volume diffusion of palladium in ruthenium was studied in DFT (r2SCAN) (remark: this method missed its lab check), where its substitutional palladium energy relative to the most stable palladium state there equals 0.00 eV and its energy of the Pd_Ru–V_Ru pair relative to the most stable Pd state there equals 2.60 eV.